{"compound": "hydroxylated SiO2(101) in the α-cristobalite phase with 4.9 single (Q³) silanol sites per nm²", "system": "reaction O-[C3H9Si]* + MoO2Cl2 → O-MoOCl2(O[C3H9Si])* at a full inhibitor layer of (dimethylamino)trimethylsilane (bound by SiMe3(NMe2) + H* → SiC3H9* + C2H7N; 2.5 per nm²), 1.63 nm² surface unit cell, gas-phase pressure of 10 Pa", "method": "transition-state theory on optB88-vdW//r2SCAN+rVV10", "remark": "not checked against measurements; with estimated vibrations", "log10 of the rate constant of the reaction from the adsorbed state in s⁻¹ (400 °C)": -3.0}
{"compound": "a-HfO2 slab with 6.7 surface OH per nm²", "system": "reaction O-H* + HfCp2Cl2 → O-Hf(C5H5)Cl2* + CpH (HfCp2Cl2 = dichlorobis(cyclopentadienyl)hafnium) at a full inhibitor layer of aniline (bound by aniline + OH* → C6H6N* + H2O; 4.2 per nm²), less one molecule per cell,, 1.19 nm² surface unit cell, gas-phase pressure of 10 Pa", "method": "transition-state theory on optB88-vdW//r2SCAN+rVV10", "remark": "not checked against measurements; from a constrained structure, not a true saddle; one patch of a glass that a learned potential made; with estimated vibrations", "log10 of the rate constant of the reaction from the adsorbed state in s⁻¹ (250 °C)": -11.2}
{"compound": "a-Si3N4 surface bearing 4.3 NH2 groups and 4.3 NH groups per nm²", "system": "reaction N-H* + HfCp2Me2 → N-Hf(C5H5)2Me* + CH4 (HfCp2Me2 = bis(cyclopentadienyl)dimethylhafnium) at a full inhibitor layer of acetylacetone (enol) (bound by Hacac + NH2* → C5H7O2* + NH3; 3.4 per nm²), 1.16 nm² surface unit cell, gas-phase pressure of 10 Pa", "method": "transition-state theory on ωB97M-V//r2SCAN+rVV10", "remark": "not checked against measurements; from a constrained structure, not a true saddle; its edge-sharing tetrahedra may be unusually reactive; one patch of a glass that a learned potential made; the slab has a lower form; with estimated vibrations", "log10 of the rate constant of the reaction from the adsorbed state in s⁻¹ (250 °C)": -67.1}